First-principles data

Sc2CoSnO6 (R3), S substituting for O (site 1 of 2), 1 in 24
functional: DFT (r2SCAN)
lattice constant a: 5.363 Å
lattice constant c: 14.42 Å
mean distance from the doped site to its 4 nearest neighbours: 2.380 Å
change in volume per atom: 3.146 %